Task: estimate the r²SCAN result for La2WO4(TeO3)2 [C2/c].
Answer: density-of-states mass of conduction electrons 6.6 m0, effective DOS Nc (T = 300 K) 4.3e+20 cm⁻³, energy separation between the two lowest conduction bands 0.00 eV, hole effective mass mp* 4.9 m0, hole density-of-states effective mass 8.2 m0 and effective density of states at the valence band edge at 300 K 5.9e+20 cm⁻³

Q: What does r²SCAN give for BaCuSi2As3 [Pnma]?
A: The density-of-states mass of conduction electrons is 0.32 m0, the effective DOS Nc (T = 300 K) is 4.5e+18 cm⁻³, the energy separation between the two lowest conduction bands is 0.31 eV, the hole effective mass mp* is 0.83 m0, the hole density-of-states effective mass is 2.7 m0 and the effective density of states at the valence band edge at 300 K is 1.1e+20 cm⁻³.

Q: What does r²SCAN give for LiNbO3 [P4mm]?
A: The density-of-states mass of conduction electrons is 1.6 m0, the effective DOS Nc (T = 300 K) is 4.9e+19 cm⁻³, the energy separation between the two lowest conduction bands is 1.98 eV, the hole effective mass mp* is 1.7 m0, the hole density-of-states effective mass is 8.1 m0 and the effective density of states at the valence band edge at 300 K is 5.8e+20 cm⁻³.

Task: estimate the r2SCAN+rVV10 result for BaSiAs2 [C2/c, monoclinic].
Answer: density-of-states mass of conduction electrons 0.42 m0, effective DOS Nc (T = 300 K) 6.8e+18 cm⁻³, energy separation between the two lowest conduction bands 0.25 eV, hole effective mass mp* 1.4 m0, hole density-of-states effective mass 4.4 m0 and effective density of states at the valence band edge at 300 K 2.3e+20 cm⁻³

Q: What does r2SCAN+rVV10 give for K2NaGaAs2 [Ibam, orthorhombic]?
A: The density-of-states mass of conduction electrons is 0.20 m0, the effective DOS Nc (T = 300 K) is 2.2e+18 cm⁻³, the energy separation between the two lowest conduction bands is 0.37 eV, the hole effective mass mp* is 1.5 m0, the hole density-of-states effective mass is 3.5 m0 and the effective density of states at the valence band edge at 300 K is 1.7e+20 cm⁻³.

Task: estimate the r²SCAN result for KY(CO3)2 [C2/c].
Answer: density-of-states mass of conduction electrons 1.4 m0, effective DOS Nc (T = 300 K) 4.2e+19 cm⁻³, energy separation between the two lowest conduction bands 0.25 eV, hole effective mass mp* 3.3 m0, hole density-of-states effective mass 4.3 m0 and effective density of states at the valence band edge at 300 K 2.2e+20 cm⁻³

Task: estimate the r2SCAN+rVV10 result for Mg10PtBi4 [I4/m, tetragonal].
Answer: density-of-states mass of conduction electrons 0.11 m0, effective DOS Nc (T = 300 K) 8.9e+17 cm⁻³, energy separation between the two lowest conduction bands 0.06 eV, hole effective mass mp* 0.33 m0, hole density-of-states effective mass 2.3 m0 and effective density of states at the valence band edge at 300 K 8.5e+19 cm⁻³

Task: estimate the r2SCAN+rVV10 result for Gd2Cl5 [P21/m, monoclinic].
Answer: density-of-states mass of conduction electrons 23 m0, effective DOS Nc (T = 300 K) 2.8e+21 cm⁻³, energy separation to the next conduction band of the same spin 0.00 eV, ΔE from CBM to opposite-spin CBM 0.52 eV, hole effective mass mp* 2.7 m0 and hole density-of-states effective mass 2.7 m0

Task: estimate the r²SCAN result for Tl3Sr2PaO6 [C2/m, monoclinic].
Answer: density-of-states mass of conduction electrons 0.98 m0, effective DOS Nc (T = 300 K) 2.4e+19 cm⁻³, energy separation between the two lowest conduction bands 0.89 eV, hole effective mass mp* 1.2 m0, hole density-of-states effective mass 2.9 m0 and effective density of states at the valence band edge at 300 K 1.3e+20 cm⁻³

Task: estimate the r2SCAN+U result for BaCr(PO4)2 [C2/m].
Answer: density-of-states mass of conduction electrons 2.0 m0, effective DOS Nc (T = 300 K) 7.2e+19 cm⁻³, energy separation to the next conduction band of the same spin 3.02 eV, ΔE from CBM to opposite-spin CBM 2.32 eV, hole effective mass mp* 3.5 m0 and hole density-of-states effective mass 4.4 m0

Q: What does r2SCAN+rVV10 give for C10H14B2Cl4MnN2O4 [P-1, triclinic]?
A: The density-of-states mass of conduction electrons is 3.3 m0, the effective DOS Nc (T = 300 K) is 1.5e+20 cm⁻³, the energy separation to the next conduction band of the same spin is 0.00 eV, the hole density-of-states effective mass is 9.5 m0, the effective density of states at the valence band edge at 300 K is 7.4e+20 cm⁻³ and the valence-band separation Ev1 − Ev2 within the VBM spin channel is 0.02 eV.

Q: What does r²SCAN give for layered perovskite strontium pyroniobate [Cmc21, orthorhombic]?
A: The density-of-states mass of conduction electrons is 1.5 m0, the effective DOS Nc (T = 300 K) is 4.7e+19 cm⁻³, the energy separation between the two lowest conduction bands is 0.08 eV, the hole effective mass mp* is 3.1 m0, the hole density-of-states effective mass is 6.7 m0 and the effective density of states at the valence band edge at 300 K is 4.4e+20 cm⁻³.

Task: estimate the r²SCAN result for Ag2CuAuF6 [P-1].
Answer: density-of-states mass of conduction electrons 5.2 m0, effective DOS Nc (T = 300 K) 3e+20 cm⁻³, energy separation to the next conduction band of the same spin 0.43 eV, hole effective mass mp* 5.7 m0, hole density-of-states effective mass 5.8 m0 and effective density of states at the valence band edge at 300 K 3.5e+20 cm⁻³

Task: estimate the r²SCAN result for Ca3(SeO3)2Cl2 [C2].
Answer: density-of-states mass of conduction electrons 3.4 m0, effective DOS Nc (T = 300 K) 1.6e+20 cm⁻³, energy separation between the two lowest conduction bands 0.72 eV, hole effective mass mp* 4.2 m0, hole density-of-states effective mass 8.8 m0 and effective density of states at the valence band edge at 300 K 6.6e+20 cm⁻³

Q: What does r²SCAN give for Cs2Hg3F8 [C2/m, monoclinic]?
A: The density-of-states mass of conduction electrons is 0.70 m0, the effective DOS Nc (T = 300 K) is 1.5e+19 cm⁻³, the energy separation between the two lowest conduction bands is 2.19 eV, the hole effective mass mp* is 6.9 m0, the hole density-of-states effective mass is 9.0 m0 and the effective density of states at the valence band edge at 300 K is 6.7e+20 cm⁻³.

Q: What does r2SCAN+rVV10 give for Cs2Sn2O3 [I213, cubic]?
A: The density-of-states mass of conduction electrons is 1.8 m0, the effective DOS Nc (T = 300 K) is 6e+19 cm⁻³, the energy separation between the two lowest conduction bands is 0.00 eV, the hole effective mass mp* is 0.37 m0, the hole density-of-states effective mass is 0.35 m0 and the effective density of states at the valence band edge at 300 K is 5.2e+18 cm⁻³.

Q: What does r2SCAN+rVV10 give for AuInCl4 [I-4, tetragonal]?
A: The density-of-states mass of conduction electrons is 0.43 m0, the effective DOS Nc (T = 300 K) is 7e+18 cm⁻³, the energy separation between the two lowest conduction bands is 2.31 eV, the hole effective mass mp* is 5.8 m0, the hole density-of-states effective mass is 10 m0 and the effective density of states at the valence band edge at 300 K is 8.4e+20 cm⁻³.

Task: estimate the r²SCAN result for ThOS (thorium oxysulfide) [P4/nmm, tetragonal].
Answer: density-of-states mass of conduction electrons 0.55 m0, effective DOS Nc (T = 300 K) 1e+19 cm⁻³, energy separation between the two lowest conduction bands 1.26 eV, hole effective mass mp* 0.85 m0, hole density-of-states effective mass 1.4 m0 and effective density of states at the valence band edge at 300 K 4.1e+19 cm⁻³

Task: estimate the r²SCAN result for cubic strontium germanate.
Answer: density-of-states mass of conduction electrons 0.18 m0, effective DOS Nc (T = 300 K) 2e+18 cm⁻³, hole effective mass mp* 1.7 m0, hole density-of-states effective mass 4.8 m0, effective density of states at the valence band edge at 300 K 2.6e+20 cm⁻³ and VB1–VB2 splitting 0.00 eV

Task: estimate the r²SCAN result for CaSe2O5 (calcium diselenite) [Pbca, orthorhombic].
Answer: density-of-states mass of conduction electrons 1.8 m0, effective DOS Nc (T = 300 K) 5.9e+19 cm⁻³, energy separation between the two lowest conduction bands 0.02 eV, hole effective mass mp* 3.5 m0, hole density-of-states effective mass 5.5 m0 and effective density of states at the valence band edge at 300 K 3.3e+20 cm⁻³

Task: estimate the r²SCAN result for Sr4PbO6 [R-3c, rhombohedral].
Answer: density-of-states mass of conduction electrons 0.42 m0, effective DOS Nc (T = 300 K) 6.7e+18 cm⁻³, energy separation between the two lowest conduction bands 0.93 eV, hole effective mass mp* 5.3 m0, hole density-of-states effective mass 18 m0 and effective density of states at the valence band edge at 300 K 1.9e+21 cm⁻³

Q: What does r2SCAN+rVV10 give for C11H20PPd [P-1, triclinic]?
A: The density-of-states mass of conduction electrons is 4.7 m0, the effective DOS Nc (T = 300 K) is 2.6e+20 cm⁻³, the energy separation between the two lowest conduction bands is 1.09 eV, the hole effective mass mp* is 14 m0, the hole density-of-states effective mass is 9.0 m0 and the effective density of states at the valence band edge at 300 K is 6.8e+20 cm⁻³.

Task: estimate the r²SCAN result for TiV2Se4 [Fdd2, orthorhombic].
Answer: density-of-states mass of conduction electrons 3.3 m0, effective DOS Nc (T = 300 K) 1.5e+20 cm⁻³, energy separation to the next conduction band of the same spin 0.04 eV, hole effective mass mp* 2.3 m0, hole density-of-states effective mass 4.6 m0 and effective density of states at the valence band edge at 300 K 2.5e+20 cm⁻³

Task: estimate the r²SCAN result for bytízite (Cu3SbSe3).
Answer: density-of-states mass of conduction electrons 3.2 m0, effective DOS Nc (T = 300 K) 1.4e+20 cm⁻³, energy separation between the two lowest conduction bands 0.00 eV, hole effective mass mp* 0.62 m0, hole density-of-states effective mass 0.72 m0 and effective density of states at the valence band edge at 300 K 1.5e+19 cm⁻³